{"formula": "unsupported (110) nanosheet comprising 8 cationic layers of m-HfO2 (P21/c)", "case": "exchange of one O for 2 Cl on both faces, 1 per face per 38 Å² cell", "xc": "one-shot HSE06 on r²SCAN+rVV10 orbitals and geometries", "remark": "this method missed its lab check; the k-mesh can miss a band edge", "ionization energy from the bulk VBM averaged over both surfaces [eV]": 9.59}
{"formula": "free-standing (011) slab of polar orthorhombic (Pca21) Hf0.5Zr0.5O2 with 8 cation layers", "case": "polar axis c, Hf and Zr in alternate planes, at -1.5% biaxial strain, with 1 × (OH⁻ added on the positive face and H⁺ added on the negative face) per 36 Å² cell", "xc": "HSE06 on r²SCAN+rVV10 geometries", "remark": "this method missed its lab check; sensitive to the arrangement of H; the k-mesh can miss a band edge", "ionization energy from the bulk VBM at the positive polar surface [eV]": 8.05, "ionisation potential from the bulk valence band maximum at the negatively polarised face [eV]": 6.97}
{"formula": "a free-standing (010) film of 6 cation layers cut from monoclinic (P21/c) ZrO2", "case": "at +3% biaxial strain, bare", "xc": "HSE06 on r²SCAN+rVV10 geometries", "remark": "not checked against measurements; the k-mesh can miss a band edge", "ionisation potential averaged over the two faces [eV]": 8.57, "depth of the conduction band minimum below the vacuum level, averaged over both faces [eV]": 3.54, "calculated Eg (counting any surface states) [eV]": 5.03}